Computed values

When YRu₄B₄ (yttrium ruthenium boride) (space group I4₁/acd) is calculated with DFT-PBEsol, the ħω_ph at 50% of cumulative ρ(77 K) is 16 meV.
When Li₂IrIn intermetallic (space group F-43m) is calculated with DFT-r2SCAN, the ħω_ph at 50% of cumulative ρ(77 K) is 7.0 meV.
We ran DFT-r2SCAN on CaPd₅ intermetallic (space group P6/mmm) and found that its ħω_ph at 50% of cumulative ρ(77 K) is 9.0 meV.
When C15 V₂Ta is calculated with DFT-r2SCAN, the ħω_ph at 50% of cumulative ρ(77 K) is 16 meV.
When TbNi4B (space group P6/mmm) is calculated with DFT-r2SCAN, the ħω_ph at 50% of cumulative ρ(77 K) is 14 meV.
We ran DFT-r2SCAN on CaCu5-type LaCu5 (space group P6/mmm) and found that its ħω_ph at 50% of cumulative ρ(77 K) is 10 meV.
We ran PBEsol + SOC on LaPdSn (space group P-62m) and found that its ħω_ph at 50% of cumulative ρ(77 K) is 11 meV.
We ran PBEsol + SOC on Y₃Ir₂AuIn₃ intermetallic (space group P-62m) and found that its ħω_ph at 50% of cumulative ρ(77 K) is 11 meV.
We ran DFT-r2SCAN on Sc₃TlB (scandium thallium boride) (space group Pm-3m) and found that its ħω_ph at 50% of cumulative ρ(77 K) is 14 meV.
We ran DFT-r2SCAN on Zr₆CoAs₂ (zirconium cobalt arsenide) (space group P-62m) and found that its ħω_ph at 50% of cumulative ρ(77 K) is 15 meV.
We ran DFT-r2SCAN on HfNi₄As₂ (hafnium nickel arsenide) (space group P4₂/mnm) and found that its ħω_ph at 50% of cumulative ρ(77 K) is 12 meV.
We ran DFT-r2SCAN on La₃Ni₄Si₄ (lanthanum nickel silicide) (space group Immm) and found that its ħω_ph at 50% of cumulative ρ(77 K) is 11 meV.
When Ca2PtGe3 (space group P6/mmm) is calculated with DFT-r2SCAN, the ħω_ph at 50% of cumulative ρ(77 K) is 10 meV.
We ran DFT-r2SCAN on ZrTiN₂ (zirconium titanium nitride) (space group R-3m) and found that its ħω_ph at 50% of cumulative ρ(77 K) is 21 meV.
When Sc₂GaN (scandium gallium nitride) (space group R-3m) is calculated with DFT-r2SCAN, the ħω_ph at 50% of cumulative ρ(77 K) is 7.6 meV.
We ran PBEsol + SOC on LaPdTl (space group P-62m) and found that its ħω_ph at 50% of cumulative ρ(77 K) is 8.6 meV.
When Bi-IV is calculated with PBEsol + SOC, the ħω_ph at 50% of cumulative ρ(77 K) is 3.6 meV.
We ran DFT-r2SCAN on TaRu₃ intermetallic (space group I4/mmm) and found that its ħω_ph at 50% of cumulative ρ(77 K) is 15 meV.
When HoZn₂ intermetallic (space group Imma) is calculated with DFT-r2SCAN, the ħω_ph at 50% of cumulative ρ(77 K) is 10 meV.
We ran DFT-r2SCAN on B2 AuMg and found that its ħω_ph at 50% of cumulative ρ(77 K) is 6.5 meV.
When YAuSn (space group P63mc) is calculated with DFT-r2SCAN, the ħω_ph at 50% of cumulative ρ(77 K) is 8.0 meV.
When BaRhPdSn₂ intermetallic (space group P4/nmm) is calculated with DFT-r2SCAN, the ħω_ph at 50% of cumulative ρ(77 K) is 8.6 meV.
We ran PBEsol + SOC on HfCuSn intermetallic (space group P6₃mc) and found that its ħω_ph at 50% of cumulative ρ(77 K) is 11 meV.
We ran DFT-r2SCAN on Ba₂Mg₁₇ intermetallic (space group R-3m) and found that its ħω_ph at 50% of cumulative ρ(77 K) is 15 meV.